crystal	space group	case	method	remark	magnetic moment [μ_B/atom]	experimental value
V6AlGa	Pm-3	1 + 1 superlattice	AM05	doubtful	0.00	-
tetragonal Fe$_{2}$Co$_{4}$AlGa	P4/mmm	(1,1) superlattice	SCAN	-	1.25	-
L21 CrCo$_{2}$In	-	-	WC	-	0.78	saturation moment per atom = 0.295 μB (L2_1, 5 K)
WMnO4	No. 63	-	r2SCAN+rVV10	not the ground state	0.83	-
L12 MnNi$_{3}$	-	-	LDA (VWN)	-	1.05	saturation moment per atom = 1.1 μB (Cu3Au(L1_2) type, ordered, extrapolated to 0 K, highest reported value)
Ti2AgAu	P2/m	4 + 4 superlattice	HISS	-	0.81	-
tetragonal Mn$_{4}$Al$_{2}$InGa	P4/mmm	(2,2) superlattice	rVV10	-	1.20	-
monoclinic PtRhCo$_{8}$	P2$_{1}$/m	(2,2) superlattice	r2SCAN meta-GGA	-	1.61	-
PuGaSn	P6/mmm	1 + 1 superlattice	r2SCAN meta-GGA	-	1.90	-
trigonal MnMoIr$_{6}$	P$\bar{3}$m1	(2,2) superlattice	r2SCAN meta-GGA	-	0.38	-
orthorhombic MnFeCo$_{6}$Ga$_{4}$	Cmmm	(1,1) superlattice	DFT (PBEsol)	-	0.78	-
tetragonal U$_{2}$CuNiP$_{4}$	P$\bar{4}$m2	(1,1) superlattice	HSE06 hybrid DFT	-	0.48	-